Calculations on Zr2FeNiSb2 [I-42d] (temperature: 600, doping: 21) with r²SCAN yield a complexity factor with 10²¹ electrons per cm³ at 600 K of 1.5, a ratio of the best axis's peak power factor with electrons at 600 K to the worst axis's at that doping of 2.5, a complexity factor with 10²¹ holes per cm³ at 600 K of 4.1 and a ratio of the best axis's peak power factor with holes at 600 K to the worst axis's at that doping of 19.7. Calculations on marcasite iron disulphide [Pnnm] (temperature: 600, doping: 21) with r²SCAN yield a complexity factor with 10²¹ electrons per cm³ at 600 K of 10.4, a ratio of the best axis's peak power factor with electrons at 600 K to the worst axis's at that doping of 1.4, a complexity factor with 10²¹ holes per cm³ at 600 K of 4.6 and a ratio of the best axis's peak power factor with holes at 600 K to the worst axis's at that doping of 1.7.